DFT results

With hybrid DFT (HSE06), we obtain for rhombohedral B6In7Se6 (R-3, no. 148) a calculated direct band gap of 0.92 eV.

Calculations on tetragonal sodium strontium cobalt oxide Na2SrCoO4 (I-42m, no. 121) with r2SCAN+U yield a calculated density of 3.88 g/cm³.

Calculations on HfSnO4 (P2/c) (temperature: 300) with hybrid DFT (HSE06) yield a κL along c at 300 K (HSE06, phonon BTE) of 18.44 W m-1 K-1.

Calculations on orthorhombic BiNbO4 with Boltzmann equation in the hybrid HSE06 yield an off-diagonal fraction κOD/κL at 300 K from phonon Boltzmann transport at the HSE06 level of 17.92 %, a ratio of maximum to minimum directional lattice thermal conductivity at 300 K from the Boltzmann transport equation with HSE06 of 1.32, a HSE06 Boltzmann-transport lattice thermal conductivity κl along the poorest-conducting direction at 300 K of 2.50 W m-1 K-1, an average phonon linewidth-to-frequency ratio at 300 K from the Boltzmann transport equation with HSE06 of 3.00 % and a HSE06 lattice thermal conductivity κ_lat at 300 K, averaged over x, y and z of 2.9 W m-1 K-1.

Calculations on orthorhombic beryllium titanium oxide Be2TiO4 (Cmce, no. 64) with DFT (r2SCAN) yield a formation energy per atom of -2.96 eV per atom.

Calculations on monoclinic GeRuS4Sn2 (Cc, no. 9) with hybrid DFT (HSE06) yield a calculated direct band gap of 1.65 eV.

Calculations on trigonal AsGaHI (P3m1, no. 156) with HSE06+D3 yield a calculated direct band gap of 1.21 eV, a calculated fundamental gap including spin–orbit effects of 0.88 eV, a calculated density of 4.77 g/cm³ and an E_hull (compound itself excluded from the hull) of 63 meV per atom.

With DFT (r2SCAN), we obtain for SmMoO3 (Pnma) (remark: 4f moments left out) a net magnetization of 0.00 μ_B/atom.